At the HSE06 level, Ir₅CuAl₄ in #123 (-1.5% equibiaxial strain in (001), other strain components zero) shows a density of states within about 0.2 eV of the Fermi level of 0.151 states/eV per atom.

According to WC, RbLaV₂O₆ in #225 has a density of states within about 0.2 eV of the Fermi level of 0.335 states/eV per atom.